Calculated properties

Task: estimate the r²SCAN+rVV10 result for a carbon adatom on silver (100) (remark: this method missed its lab check on barriers; the saddle lies beneath the surface).
Answer: hopping diffusion barrier in the easiest direction 0.924 eV